Task: estimate the LDA result for a Pb<sub>In</sub> center in InAl<sub>2</sub>As<sub>3</sub> in Cc (sublattice concentration 1/8) (remark: doubtful: it includes the strain energy of another functional's geometry).
Answer: substitution energy E<sub>sub</sub> 1.34 eV

Q: What does r2SCAN+D3(BJ)-ATM give for a neutral H interstitial in Sc3SiSe2 in C2/c (36-atom cell, from the pure elements) (remark: doubtful: it includes the strain energy of another functional's geometry)?
A: The formation energy is 0.38 eV.

Q: What does LDA give for Al8C3N4 in R-3m?
A: The density of states N(E) averaged over approximately E<sub>F</sub> ± 0.4 eV is 0.094 states/eV per atom.

Task: estimate the GAM result for a neutral Sr<sub>Ca</sub> center in SrCaSi in P31m (vs. pure elements, 27 atoms/cell) (remark: doubtful: it includes the strain energy of another functional's geometry).
Answer: formation energy 0.39 eV

Task: estimate the LDA result for a Mg<sub>Pt</sub> center in Pt (sublattice concentration 1/27).
Answer: density of states N(E) averaged over approximately E<sub>F</sub> ± 0.4 eV 1.357 states/eV per atom

Task: estimate the PBEsol result for a (100)-oriented surface of stannite Cu<sub>2</sub>HgSiTe<sub>4</sub> in I-42m (9.1 Å thick layer).
Answer: VBM depth below vacuum 4.83 eV

Q: What does r2SCAN give for SnSiGe<sub>2</sub> in P3m1?
A: The density of states N(E) averaged over approximately E<sub>F</sub> ± 0.4 eV is 0.158 states/eV per atom.

Task: estimate the HISS result for a (110)-oriented surface of Ni<sub>2</sub>PtF<sub>8</sub> in C2/m (10.8 Å thick layer) (remark: not the ground state).
Answer: calculated bandgap energy 5.38 eV

Q: What does PBEsol give for Ga<sub>6</sub>PSb<sub>4</sub>As in C2 (remark: doubtful: the gap is so narrow that the bands may be crossed or inverted)?
A: The calculated bandgap energy is 0.03 eV.

Q: What does r2SCAN give for a W<sub>Cr</sub> center in Y<sub>2</sub>CrMoCSi<sub>2</sub> in Cm (sublattice concentration 1/4)?
A: The substitution energy E<sub>sub</sub> is -0.19 eV.

Task: estimate the TM result for Mo<sub>3</sub>VSeTe<sub>7</sub> in P3m1 (remark: doubtful: the moment doesn't fit the electron count, so bands are partly filled on this k-mesh).
Answer: largest on-site spin moment 0.944 μ_B

Q: What does LDA give for a Se<sub>S</sub> center (site 8 of 8) in HfZr<sub>2</sub>TiS<sub>8</sub> in P1 (sublattice concentration 1/16) (remark: doubtful: it includes the strain energy of another functional's geometry)?
A: The substitution energy E<sub>sub</sub> is 0.57 eV.